DFT results

[r2SCAN+U+rVV10] NiHN₃O₉ [Cc] (remark: the magnetic order is undecided): largest atomic magnetic moment = 1.72 μB, saturation magnetisation μ_0M_s = 0.14 T, energy of the lowest non-ferromagnetic order relative to the ferromagnetic state = 0.0 meV per magnetic atom
[r2SCAN meta-GGA] Hf9Mo4Ge [P63/mmc]: rigidity modulus = 64 GPa, Young's modulus (Y) = 168 GPa